Calculated properties

With HSE, we obtain for a substitutionally disordered alloy of CaTi$_{0.5}$V$_{0.5}$O$_{3}$ (space group Pnma) a theoretical band gap of 2.04 eV.

Calculations on an antimony antisite on the aluminum site in ordered Ga$_{0.2}$Al$_{0.8}$Sb (space group Imm2) (site 4d at 0 0.4 0.0) with r2SCAN+rVV10 with HSE06 band edges yield a (2-/-) CTL above the VBM of 1.59 eV and a (2-/-) CTL below the CBM of 0.01 eV.

With r²SCAN, we obtain for SrCuTeF (101) (space group P4/nmm) (outermost layer Sr, subsurface CuF, from the bulk band edges) a conduction band minimum below the vacuum level of 0.81 eV.

Calculations on tellurium substituting for arsenic in zinc blende AlAs with HSE (remark: shallow levels aren't counted) yield a lowest-energy charge state throughout the bandgap of 1 e.

With r²SCAN, we obtain for ordered TiGe$_{1.5}$Si$_{0.5}$ (130) (space group C222$_{1}$) (outermost layer Ti$_{2}$Ge$_{3}$Si, subsurface Ti$_{2}$Ge$_{3}$Si) a surface formation energy of 1.49 J/m².

With HSE, we obtain for the complex formed by nitrogen substituting for oxygen and nitrogen substituting for oxygen in magnesium oxide MgO (space group Fm$\bar{3}$m) a net magnetic moment of the defect with charge +3 of 1 μ_B, a net magnetic moment of the defect with charge +2 of 2 μ_B, a net magnetic moment of the defect with charge -1 of 1 μ_B and a net magnetic moment of the defect with charge -2 of 0 μ_B.

Calculations on the lanthanum iodide LaI$_{3}$ (space group Cmcm) with r2SCAN+rVV10 yield a vertical distance between the top and bottom atoms of a layer of 4.87 Å, a center-to-center distance between adjacent layers in the bulk of 7.00 Å and a shortest interlayer contact distance d$_{min}$ of 4.24 Å.

With r2SCAN+rVV10, we obtain for the platinum titanium selenide PtTiSe$_{4}$ (space group P2/m) a V/N of 22.1 Å3/atom.